Calculated properties

| Compound | Space group | Theory | Result |
|---|---|---|---|
| Zn2Al3Sb3Se2 | Imm2 | r²SCAN with spin-orbit coupling | VBM spin splitting (r2SCAN) 8 meV; Rashba parameter at the VBM (r2SCAN) 0.16 eV Å; uniaxial share of the spin texture around the valence band maximum, calculated with r2SCAN 81 %; r2SCAN overall share of valence-band-edge spins along a single axis 81 %; r²SCAN spin-splitting energy ΔE at the CBM 2 meV |
| Li$_2$HgI$_4$ | Pm, no. 6 | r²SCAN with spin-orbit coupling | VBM spin splitting (r2SCAN) 7 meV; Rashba parameter at the VBM (r2SCAN) 0.24 eV Å; uniaxial share of the spin texture around the valence band maximum, calculated with r2SCAN 83 %; r2SCAN overall share of valence-band-edge spins along a single axis 79 %; r²SCAN spin-splitting energy ΔE at the CBM 13 meV |
| Ra$_3$SnS$_4$ | R3m, no. 160 | r²SCAN with spin-orbit coupling | VBM spin splitting (r2SCAN) 12 meV; Rashba parameter at the VBM (r2SCAN) 0.28 eV Å; uniaxial share of the spin texture around the valence band maximum, calculated with r2SCAN 50 %; r2SCAN overall share of valence-band-edge spins along a single axis 50 %; r²SCAN spin-splitting energy ΔE at the CBM 7 meV |
| alpha-germanium(II) telluride | - | r²SCAN with spin-orbit coupling | VBM spin splitting (r2SCAN) 147 meV; r²SCAN spin-splitting energy ΔE at the CBM 40 meV; Rashba coupling strength α$_R$ at the bottom of the conduction band in r2SCAN 1.05 eV Å; fraction of the CBM spin texture along a single axis (r2SCAN) 85 %; overall weight of one spin axis in the CB-edge spin texture with the r2SCAN meta-GGA 50 % |
| KAg3Se2 | C2/m | r²SCAN with spin-orbit coupling | VBM spin splitting (r2SCAN) 0.000 meV; Rashba parameter at the VBM (r2SCAN) 0.00 eV Å; r²SCAN spin-splitting energy ΔE at the CBM 0.000 meV; Rashba coupling strength α$_R$ at the bottom of the conduction band in r2SCAN 0.00 eV Å; valley splitting at the valence band maximum (r2SCAN) 0.000 meV |
| K3InSbAs | Pmc21 | r²SCAN with spin-orbit coupling | VBM spin splitting (r2SCAN) 0.000 meV; Rashba parameter at the VBM (r2SCAN) 0.06 eV Å; uniaxial share of the spin texture around the valence band maximum, calculated with r2SCAN 100 %; r2SCAN overall share of valence-band-edge spins along a single axis 100 %; r²SCAN spin-splitting energy ΔE at the CBM 0.000 meV |
| OsAsP | Pmn2$_1$, no. 31 | r²SCAN with spin-orbit coupling | VBM spin splitting (r2SCAN) 10 meV; r²SCAN spin-splitting energy ΔE at the CBM 28 meV; valley splitting at the valence band maximum (r2SCAN) 10 meV |
| LaBi$_2$Te$_2$I$_5$ | Pm, no. 6 | r²SCAN with spin-orbit coupling | VBM spin splitting (r2SCAN) 153 meV; r²SCAN spin-splitting energy ΔE at the CBM 214 meV; Rashba coupling strength α$_R$ at the bottom of the conduction band in r2SCAN 2.01 eV Å; fraction of the CBM spin texture along a single axis (r2SCAN) 52 %; overall weight of one spin axis in the CB-edge spin texture with the r2SCAN meta-GGA 51 % |
| Cs$_3$Tl(TeO$_3$)$_2$ | P3, no. 143 | r²SCAN with spin-orbit coupling | VBM spin splitting (r2SCAN) 2 meV; Rashba parameter at the VBM (r2SCAN) 0.05 eV Å; r²SCAN spin-splitting energy ΔE at the CBM 122 meV; valley splitting at the valence band maximum (r2SCAN) 0.000 meV |
| AgGe2SbTe4 | R3m | r²SCAN with spin-orbit coupling | VBM spin splitting (r2SCAN) 108 meV; r²SCAN spin-splitting energy ΔE at the CBM 2 meV; Rashba coupling strength α$_R$ at the bottom of the conduction band in r2SCAN 0.28 eV Å; fraction of the CBM spin texture along a single axis (r2SCAN) 86 %; overall weight of one spin axis in the CB-edge spin texture with the r2SCAN meta-GGA 57 % |
| HgICl | Pmc21 | r²SCAN with spin-orbit coupling | VBM spin splitting (r2SCAN) 97 meV; Rashba parameter at the VBM (r2SCAN) 0.67 eV Å; uniaxial share of the spin texture around the valence band maximum, calculated with r2SCAN 90 %; r2SCAN overall share of valence-band-edge spins along a single axis 90 %; r²SCAN spin-splitting energy ΔE at the CBM 27 meV |
| Li$_2$YSbS$_4$ | C2, no. 5 | r²SCAN with spin-orbit coupling | VBM spin splitting (r2SCAN) 68 meV; Rashba parameter at the VBM (r2SCAN) 1.68 eV Å; uniaxial share of the spin texture around the valence band maximum, calculated with r2SCAN 97 %; r2SCAN overall share of valence-band-edge spins along a single axis 97 %; r²SCAN spin-splitting energy ΔE at the CBM 238 meV |
| RbBiTe$_2$ | R$\bar{3}$m, no. 166 | r²SCAN with spin-orbit coupling | VBM spin splitting (r2SCAN) 0.000 meV; Rashba parameter at the VBM (r2SCAN) 0.00 eV Å; r²SCAN spin-splitting energy ΔE at the CBM 0.000 meV; Rashba coupling strength α$_R$ at the bottom of the conduction band in r2SCAN 0.00 eV Å; valley splitting at the valence band maximum (r2SCAN) 0.000 meV |
| Zn(NH$_3$)I | C2/m, no. 12 | r²SCAN with spin-orbit coupling | VBM spin splitting (r2SCAN) 0.000 meV; Rashba parameter at the VBM (r2SCAN) 0.00 eV Å; r²SCAN spin-splitting energy ΔE at the CBM 0.000 meV; Rashba coupling strength α$_R$ at the bottom of the conduction band in r2SCAN 0.00 eV Å; valley splitting at the valence band maximum (r2SCAN) 0.000 meV |
| TlInSiTe$_4$ | I$\bar{4}$, no. 82 | r²SCAN with spin-orbit coupling | VBM spin splitting (r2SCAN) 152 meV; r²SCAN spin-splitting energy ΔE at the CBM 4 meV; valley splitting at the valence band maximum (r2SCAN) 152 meV |
| RbPb$_2$SbTe | R3m, no. 160 | r²SCAN with spin-orbit coupling | VBM spin splitting (r2SCAN) 93 meV; Rashba parameter at the VBM (r2SCAN) 1.45 eV Å; uniaxial share of the spin texture around the valence band maximum, calculated with r2SCAN 50 %; r²SCAN spin-splitting energy ΔE at the CBM 11 meV; Rashba coupling strength α$_R$ at the bottom of the conduction band in r2SCAN 1.00 eV Å |
| In3AsTe2Br2 | P3m1 | r²SCAN with spin-orbit coupling | VBM spin splitting (r2SCAN) 0.000 meV; Rashba parameter at the VBM (r2SCAN) 0.01 eV Å; r²SCAN spin-splitting energy ΔE at the CBM 3 meV; Rashba coupling strength α$_R$ at the bottom of the conduction band in r2SCAN 0.37 eV Å; fraction of the CBM spin texture along a single axis (r2SCAN) 50 % |
| Na$_2$LiSb | P6$_3$/mmc, no. 194 | r²SCAN with spin-orbit coupling | VBM spin splitting (r2SCAN) 0.000 meV; Rashba parameter at the VBM (r2SCAN) 0.00 eV Å; r²SCAN spin-splitting energy ΔE at the CBM 0.000 meV; Rashba coupling strength α$_R$ at the bottom of the conduction band in r2SCAN 0.00 eV Å; valley splitting at the valence band maximum (r2SCAN) 0.000 meV |
| Bi$_2$OS$_2$ | P4/nmm, no. 129 | r²SCAN with spin-orbit coupling | VBM spin splitting (r2SCAN) 0.000 meV; Rashba parameter at the VBM (r2SCAN) 0.00 eV Å; r²SCAN spin-splitting energy ΔE at the CBM 0.000 meV; Rashba coupling strength α$_R$ at the bottom of the conduction band in r2SCAN 0.00 eV Å; valley splitting at the valence band maximum (r2SCAN) 0.000 meV |
| Cs2ZrI6 | Fm-3m | r²SCAN with spin-orbit coupling | VBM spin splitting (r2SCAN) 0.000 meV; Rashba parameter at the VBM (r2SCAN) 0.00 eV Å; r²SCAN spin-splitting energy ΔE at the CBM 0.000 meV; Rashba coupling strength α$_R$ at the bottom of the conduction band in r2SCAN 0.00 eV Å; valley splitting at the valence band maximum (r2SCAN) 0.000 meV |
| Pb2I3Br | P21/m | r²SCAN with spin-orbit coupling | VBM spin splitting (r2SCAN) 0.000 meV; Rashba parameter at the VBM (r2SCAN) 0.00 eV Å; r²SCAN spin-splitting energy ΔE at the CBM 0.000 meV; Rashba coupling strength α$_R$ at the bottom of the conduction band in r2SCAN 0.00 eV Å; valley splitting at the valence band maximum (r2SCAN) 0.000 meV |
| tetragonal lead(II) tellurite | - | r²SCAN with spin-orbit coupling | VBM spin splitting (r2SCAN) 24 meV; Rashba parameter at the VBM (r2SCAN) 0.18 eV Å; uniaxial share of the spin texture around the valence band maximum, calculated with r2SCAN 87 %; r2SCAN overall share of valence-band-edge spins along a single axis 45 %; r²SCAN spin-splitting energy ΔE at the CBM 65 meV |
| CsK3HgS2 | P3m1 | r²SCAN with spin-orbit coupling | VBM spin splitting (r2SCAN) 7 meV; Rashba parameter at the VBM (r2SCAN) 0.09 eV Å; uniaxial share of the spin texture around the valence band maximum, calculated with r2SCAN 100 %; r2SCAN overall share of valence-band-edge spins along a single axis 59 %; r²SCAN spin-splitting energy ΔE at the CBM 8 meV |
| AuCl | I41/amd | r²SCAN with spin-orbit coupling | VBM spin splitting (r2SCAN) 0.000 meV; Rashba parameter at the VBM (r2SCAN) 0.00 eV Å; r²SCAN spin-splitting energy ΔE at the CBM 0.000 meV; Rashba coupling strength α$_R$ at the bottom of the conduction band in r2SCAN 0.00 eV Å; valley splitting at the valence band maximum (r2SCAN) 0.000 meV |
| KGa3 | I-4m2 | r²SCAN with spin-orbit coupling | VBM spin splitting (r2SCAN) 1 meV; r²SCAN spin-splitting energy ΔE at the CBM 28 meV; valley splitting at the valence band maximum (r2SCAN) 0.000 meV |
| Ga2SnSiS6 | P1 | r²SCAN with spin-orbit coupling | VBM spin splitting (r2SCAN) 1 meV; Rashba parameter at the VBM (r2SCAN) 0.03 eV Å; r²SCAN spin-splitting energy ΔE at the CBM 83 meV; valley splitting at the valence band maximum (r2SCAN) 0.000 meV |
| Li$_2$LaSbSe$_4$ | C2, no. 5 | r²SCAN with spin-orbit coupling | VBM spin splitting (r2SCAN) 27 meV; Rashba parameter at the VBM (r2SCAN) 0.68 eV Å; uniaxial share of the spin texture around the valence band maximum, calculated with r2SCAN 86 %; r2SCAN overall share of valence-band-edge spins along a single axis 86 %; r²SCAN spin-splitting energy ΔE at the CBM 102 meV |
| Na$_6$HSe$_2$F | Fm$\bar{3}$m, no. 225 | r²SCAN with spin-orbit coupling | VBM spin splitting (r2SCAN) 0.000 meV; Rashba parameter at the VBM (r2SCAN) 0.00 eV Å; r²SCAN spin-splitting energy ΔE at the CBM 0.000 meV; Rashba coupling strength α$_R$ at the bottom of the conduction band in r2SCAN 0.00 eV Å; valley splitting at the valence band maximum (r2SCAN) 0.000 meV |
| Na$_3$TeF | Pm$\bar{3}$m, no. 221 | r²SCAN with spin-orbit coupling | VBM spin splitting (r2SCAN) 0.000 meV; Rashba parameter at the VBM (r2SCAN) 0.00 eV Å; r²SCAN spin-splitting energy ΔE at the CBM 0.000 meV; Rashba coupling strength α$_R$ at the bottom of the conduction band in r2SCAN 0.00 eV Å; valley splitting at the valence band maximum (r2SCAN) 0.000 meV |
| AgNO3·H2O | C2 | r²SCAN with spin-orbit coupling | VBM spin splitting (r2SCAN) 17 meV; Rashba parameter at the VBM (r2SCAN) 0.18 eV Å; uniaxial share of the spin texture around the valence band maximum, calculated with r2SCAN 99 %; r2SCAN overall share of valence-band-edge spins along a single axis 76 %; r²SCAN spin-splitting energy ΔE at the CBM 0.000 meV |
| tin dibromide | Pnma, no. 62 | r²SCAN with spin-orbit coupling | VBM spin splitting (r2SCAN) 0.000 meV; Rashba parameter at the VBM (r2SCAN) 0.00 eV Å; r²SCAN spin-splitting energy ΔE at the CBM 0.000 meV; Rashba coupling strength α$_R$ at the bottom of the conduction band in r2SCAN 0.00 eV Å; valley splitting at the valence band maximum (r2SCAN) 0.000 meV |
| CsBi(SO$_4$)$_2$ | P$\bar{3}$, no. 147 | r²SCAN with spin-orbit coupling | VBM spin splitting (r2SCAN) 0.000 meV; Rashba parameter at the VBM (r2SCAN) 0.00 eV Å; r²SCAN spin-splitting energy ΔE at the CBM 0.000 meV; Rashba coupling strength α$_R$ at the bottom of the conduction band in r2SCAN 0.00 eV Å; valley splitting at the valence band maximum (r2SCAN) 0.000 meV |